Within r²SCAN+rVV10, butanethiol adsorbed on bare TiC(100) slab (1.21 nm² supercell) is found to have a d_min(S_molecule–Ti_surface) of 2.70 angstrom and a net Bader charge on the adsorbed molecule of -0.02 e.